Calculated properties

Formula; Symmetry; System; Functional; Remark; Result
A15 Fe(001) slab; -; 9.4-Å-thick slab; PBEsol+DMFT; -; "largest local d moment surviving at long times in the paramagnet 2.849 Bohr magnetons; maximum instantaneous local moment of a d shell 2.948 Bohr magnetons"
Cu3Au-type Mn3Sb(111) slab; -; 8.7-Å-thick slab; PBEsol+DMFT; -; "largest local d moment surviving at long times in the paramagnet 3.536 Bohr magnetons; maximum instantaneous local moment of a d shell 3.677 Bohr magnetons"
SrFeO2Cl; C2/m; neutral Fe vacancy, 30-atom cell; PBEsol+DMFT; not the ground state; "largest local d moment surviving at long times in the paramagnet 4.641 Bohr magnetons; maximum instantaneous local moment of a d shell 4.675 Bohr magnetons"
Cl6CsV; F-43m, No. 216; S-on-Cl substitution, 1-in-24 replacement; PBEsol+DMFT; -; "largest local d moment surviving at long times in the paramagnet 0.072 Bohr magnetons; maximum instantaneous local moment of a d shell 1.631 Bohr magnetons"
Au4Mn2Pd3; C2/m, No. 12; -; PBEsol+DMFT; not the ground state; "largest local d moment surviving at long times in the paramagnet 4.047 Bohr magnetons; maximum instantaneous local moment of a d shell 4.122 Bohr magnetons"
Pd2RuTa; P4/mmm, No. 123; -; PBEsol+DMFT; -; "largest local d moment surviving at long times in the paramagnet 0.166 Bohr magnetons; maximum instantaneous local moment of a d shell 1.491 Bohr magnetons"
Heusler Co2GaMn; Fm-3m, No. 225; Ti-on-Ga substitution, 1-in-8 replacement; PBEsol+DMFT; -; "largest local d moment surviving at long times in the paramagnet 3.394 Bohr magnetons; maximum instantaneous local moment of a d shell 3.581 Bohr magnetons"
Ni2Cu5; Immm; -; PBEsol+DMFT; -; "largest local d moment surviving at long times in the paramagnet 0.173 Bohr magnetons; maximum instantaneous local moment of a d shell 0.973 Bohr magnetons; effective mass enhancement 1.512"
As2NbSi2Ti; P4mm, No. 99; Mn-on-Ti substitution, 1-in-4 replacement; PBEsol+DMFT; -; "largest local d moment surviving at long times in the paramagnet 1.378 Bohr magnetons; maximum instantaneous local moment of a d shell 2.372 Bohr magnetons"
Mo2O9Zn3; P21/m, No. 11; H-on-O substitution (site 7 of 7), 1-in-18 replacement; PBEsol+DMFT; -; "largest local d moment surviving at long times in the paramagnet 0.898 Bohr magnetons; maximum instantaneous local moment of a d shell 1.697 Bohr magnetons"
BCo6Hf2; P4/mmm, No. 123; -; PBEsol+DMFT; -; "largest local d moment surviving at long times in the paramagnet 0.317 Bohr magnetons; maximum instantaneous local moment of a d shell 1.446 Bohr magnetons"
Mo3NbS4Se4; P-6m2, No. 187; -; PBEsol+DMFT; -; "largest local d moment surviving at long times in the paramagnet 0.225 Bohr magnetons; maximum instantaneous local moment of a d shell 1.747 Bohr magnetons"
Ti2TaNi; P4/mmm; -; PBEsol+DMFT; -; "largest local d moment surviving at long times in the paramagnet 0.134 Bohr magnetons; maximum instantaneous local moment of a d shell 1.630 Bohr magnetons; effective mass enhancement 1.173"
CCr2Ga MAX phase; P63/mmc, No. 194; Ge-on-C substitution, 1-in-8 replacement; PBEsol+DMFT; -; "largest local d moment surviving at long times in the paramagnet 1.043 Bohr magnetons; maximum instantaneous local moment of a d shell 2.253 Bohr magnetons"
Fe2Ir(100) slab; C2/m, No. 12; 8.3-Å-thick slab; PBEsol+DMFT; -; "largest local d moment surviving at long times in the paramagnet 2.774 Bohr magnetons; maximum instantaneous local moment of a d shell 2.935 Bohr magnetons"
Fe3Ni4Pd; Cmmm, No. 65; -; PBEsol+DMFT; -; "largest local d moment surviving at long times in the paramagnet 2.472 Bohr magnetons; maximum instantaneous local moment of a d shell 2.718 Bohr magnetons"
CoNi3Pt; I4mm, No. 107; -; PBEsol+DMFT; -; "largest local d moment surviving at long times in the paramagnet 1.369 Bohr magnetons; maximum instantaneous local moment of a d shell 1.799 Bohr magnetons; effective mass enhancement 2.712"
NbPtSi(010) slab; Pnma, No. 62; 5.7-Å-thick slab; PBEsol+DMFT; -; "largest local d moment surviving at long times in the paramagnet 0.250 Bohr magnetons; maximum instantaneous local moment of a d shell 1.781 Bohr magnetons; effective mass enhancement 1.126"
FeRhSe2; P-4m2; sheet, 1 layer; PBEsol+DMFT; -; "largest local d moment surviving at long times in the paramagnet 0.410 Bohr magnetons; maximum instantaneous local moment of a d shell 1.958 Bohr magnetons; effective mass enhancement 1.389"
C2Co6GaMg; Fm-3m, No. 225; -; PBEsol+DMFT; -; "largest local d moment surviving at long times in the paramagnet 0.326 Bohr magnetons; maximum instantaneous local moment of a d shell 1.443 Bohr magnetons"
O3-NiO2; -; -; PBEsol+DMFT; -; "largest local d moment surviving at long times in the paramagnet 0.000 Bohr magnetons; maximum instantaneous local moment of a d shell 1.191 Bohr magnetons"
Cu2Ni3Ru2; R3m, No. 160; -; PBEsol+DMFT; -; "largest local d moment surviving at long times in the paramagnet 0.266 Bohr magnetons; maximum instantaneous local moment of a d shell 1.576 Bohr magnetons; effective mass enhancement 1.678"
BLaMn2Si2; P4/mmm, No. 123; -; PBEsol+DMFT; -; "largest local d moment surviving at long times in the paramagnet 0.970 Bohr magnetons; maximum instantaneous local moment of a d shell 2.103 Bohr magnetons"
CrN; I4/mmm; Cd substituting for Cr, 1 in 16; PBEsol+DMFT; -; "largest local d moment surviving at long times in the paramagnet 2.741 Bohr magnetons; maximum instantaneous local moment of a d shell 2.978 Bohr magnetons"
Fe5Ir4(110) slab; I4/mmm, No. 139; 11.0-Å-thick slab; PBEsol+DMFT; -; "largest local d moment surviving at long times in the paramagnet 2.574 Bohr magnetons; maximum instantaneous local moment of a d shell 2.807 Bohr magnetons"
Ni7Sn; Fm-3m, No. 225; neutral vacancy on the Ni sublattice (next to 12 Ni), supercell size: 32 atoms; PBEsol+DMFT; -; "largest local d moment surviving at long times in the paramagnet 0.320 Bohr magnetons; maximum instantaneous local moment of a d shell 1.048 Bohr magnetons"
Cu3Ni3S8; R-3m, No. 166; -; PBEsol+DMFT; -; "largest local d moment surviving at long times in the paramagnet 0.159 Bohr magnetons; maximum instantaneous local moment of a d shell 1.138 Bohr magnetons"
TaCo2Al; Fm-3m; Cd substituting for Al, 1 in 8; PBEsol+DMFT; -; "largest local d moment surviving at long times in the paramagnet 0.483 Bohr magnetons; maximum instantaneous local moment of a d shell 1.454 Bohr magnetons"
VTeSe4; C2/m; sheet, 3 layers; PBEsol+DMFT; -; "largest local d moment surviving at long times in the paramagnet 1.441 Bohr magnetons; maximum instantaneous local moment of a d shell 2.189 Bohr magnetons; effective mass enhancement 2.614"
C2InNb4O; P-6m2, No. 187; -; PBEsol+DMFT; -; "largest local d moment surviving at long times in the paramagnet 0.104 Bohr magnetons; maximum instantaneous local moment of a d shell 1.698 Bohr magnetons"
HfNb2O8Ti(100) slab; Cmm2, No. 35; 10.1-Å-thick slab; PBEsol+DMFT; -; "largest local d moment surviving at long times in the paramagnet 0.675 Bohr magnetons; maximum instantaneous local moment of a d shell 1.476 Bohr magnetons"
IrRh2Co5; I4/mmm; -; PBEsol+DMFT; -; "largest local d moment surviving at long times in the paramagnet 1.141 Bohr magnetons; maximum instantaneous local moment of a d shell 1.754 Bohr magnetons; effective mass enhancement 2.249"